DFT results

According to DFT (r2SCAN), NaBiF₄ (sodium bismuth tetrafluoride) (#141) has a density of 6.003 g/cm^3, a mean nearest-neighbor separation of 2.380 angstrom, a lattice constant a of 5.546 angstrom, a c of 11.08 angstrom and a mean Na-site bond distance (CN = 8) of 2.433 angstrom.
At the DFT (r2SCAN) level, Pb₂SnZn₃Co₆ (#71) shows a density of 10.86 g/cm^3, a mean nearest-neighbor separation of 2.586 angstrom, a lattice constant a of 4.266 angstrom, a b-axis length of 6.055 angstrom, a c of 12.82 angstrom and a mean nearest-neighbour (NN) distance of tin for a coordination number of 8 of 2.581 angstrom.
At the DFT (r2SCAN) level, GaAuYLi (#216) shows a density of 7.680 g/cm^3, a mean nearest-neighbor separation of 2.942 angstrom, a lattice constant a of 6.794 angstrom and a mean Li-site bond distance (CN = 8) of 2.942 angstrom.
At the r²SCAN+D3(BJ) level, NbTi2Se6 (R-3) shows a density of 5.604 g/cm^3, a mean nearest-neighbor separation of 2.556 angstrom, a lattice constant a of 6.085 angstrom, a c of 18.36 angstrom and a mean Nb-site bond distance (CN = 6) of 2.585 angstrom.